According to HSE06, diffusion of silicon-site boron via silicon vacancies in elemental silicon-I (path: the lowest for long-range travel, charge -1) (remark: a rival form or path lies close; the same calculation in r2SCAN missed its lab check) has a pressure derivative of the migration barrier, dE_m/dP of -11.6 Å3, a strain derivative of the migration barrier for biaxial strain in the (001) plane (tensile positive), minimum over orientations of 77 meV/%, a biaxial strain sensitivity of the activation energy for migration, (001) plane, tension positive, signed maximum over orientations of 113 meV/%, a smallest signed change in migration barrier per unit tensile strain over all orientations, uniaxial stress along [110] of -86 meV/% and a maximum strain derivative of the migration barrier over orientations, uniaxial stress along [110] (tensile strain positive) of 192 meV/%. At the r²SCAN+rVV10//rev-vdW-DF2 level, SiCl3N(CH3)2 adsorbed on Si-terminated NbSi2(10-12) (remark: the same calculation in rev-vdW-DF2 missed its lab check on binding energies) shows a harmonic Gibbs free energy of adsorption at 10 Pa and 200 °C of 0.65 eV, a harmonic Gibbs free energy of adsorption at 10 Pa and 300 °C of 0.92 eV and a harmonic Gibbs free energy of adsorption at 10 Pa and 400 °C of 1.19 eV. According to HSE06+rVV10 on r²SCAN+rVV10 geometries, one Nb atom on a free-standing 1H-MoS₂ sheet with an O impurity on one S site of the upper surface (remark: the same calculation in r2SCAN+rVV10 missed its lab check; a lower state that displaces an atom of the sheet isn't counted) has a binding energy at the global-minimum site with respect to the free atom, positive if bound of 3.52 eV and a ΔE at the most stable site, relative to an adatom on the defect-free sheet of -0.84 eV. At the HSE06 (relaxed in HSE06) level, F interstitial in low-density amorphous InGaZnO₄ (5.24 g/cm³) (site of a twofold-coordinated fluoride anion at charge -1, F–Zn distances of 1.96 and 1.98 Å, Fermi energy at the conduction band edge, with respect to ½F₂) (remark: a learned potential made the glass; not checked against measurements; one site in one model) shows an energy required to form the defect in charge state -1 of -3.57 eV. At the GGA-PBEsol level, the Σ3 [11̄0] (111̄)/(1̄1̄5) asymmetric tilt boundary in CsCl-type RhAl (remark: not checked against measurements) shows a work of separation of the interface of 4.16 J/m^2. At the ωB97X-D3(BJ) level, the abstraction reaction MoOCl₃ + H → MoOCl₂ + HCl in the gas phase shows a first reactant's reacting Mo–Cl bond length of 2.24 angstrom, a Mayer bond index for the Mo-Cl bond that reacts in the first reactant of 1.09 and a Hirshfeld atomic charge on molybdenum in reactant 1 of 0.76 e. At the HSE06-D3(BJ) on r²SCAN+rVV10 geometries level, 2L α-In₂Se₃ (AbBcA/BaCcB, tetrahedral sides outward) (strain: +2% biaxial, stacking order: bottom → top, anions: uppercase) (remark: not checked against measurements) shows an out-of-plane potential difference (top minus bottom, in vacuum) of 10.6 mV. At the scalar-relativistic ωB97M-V level, the C + Mg system (two neutral atoms in free space) (lowest electronic state found, head-on collision, vs. center-of-mass energy) (remark: not checked against measurements) shows a closest-approach distance at 1 eV of 1.582 angstrom, a closest-approach distance at 3 eV of 1.468 angstrom, a closest-approach distance at 10 eV of 1.242 angstrom, a closest-approach distance at 30 eV of 0.933 angstrom, a closest-approach distance at 100 eV of 0.645 angstrom and a closest-approach distance at 300 eV of 0.4487 angstrom. According to RPBE//rev-vdW-DF2, Si-terminated C49-TiSi₂(021) (lattice parameters a < c < b) covered with atomic titanium (A = 1.36 nm²) (remark: not checked against measurements; lies above a mixture of thinner and denser layers in rev-vdW-DF2; may include the slab's own magnetism) has an average formation energy per adsorbed species at 8.8 per square nanometre, referred to solid titanium of -0.08 eV. At the ωB97X-D3(BJ) level, gaseous MoH(CO) (name: carbonylhydridomolybdenum) shows a Hirshfeld charge q(Mo) of 0.26 e, a Hirshfeld charge q(H) of -0.24 e, a Hirshfeld charge on the CO ligand of -0.02 e, an integrated spin density on the Mo atom (Hirshfeld partitioning) of 4.55, an integrated spin density on the H atom (Hirshfeld partitioning) of 0.02 and a sum of Hirshfeld spin populations on C and O of the carbonyl ligand of 0.43. According to PBEsol on HSE06 geometries, a Si dangling bond (backed by two Si and one O) (charge +1; 0.9 Å into the Si from the Si/SiO2 interface at the channel's lower face; nearest its centre are Si at 0.0 Å, O at 1.6 Å and Si at 2.3 Å) in a stack of La-incorporated HfO₂/SiO₂ on Si(001) (remark: atoms' shifts narrowly missed their lab check; one small model of the interface) has an initial-state O 1s BE shift due to the defect for the atom with the lower of 2 distinct values 4.3 Å from its center of 0.31 eV and a defect-induced initial-state O 1s binding-energy shift for one atom 4.3 Å from the defect center (higher-valued of 2 site types at that distance) of 0.37 eV. According to r²SCAN + T-matrix and Boltzmann transport, a cerium substitutional in C (carbon) (Fd3̄m) (defects of charge +2, ignoring scattering from mobile carriers) (remark: this method missed its lab check on dopants that give free carriers) has a phonon thermal conductivity at room temperature and a defect density of 1 × 10¹⁷ cm⁻³ of 2310 W/m-K, a lattice component of the thermal conductivity at room temperature with 1 × 10¹⁸ defects per cm³ of 2080 W/m-K, a lattice thermal conductivity κ_l (300 K, 1e19 defects/cm³) of 1260 W/m-K and a κ_L at room temperature with 1 × 10²⁰ defects/cm³ of 364 W/m-K.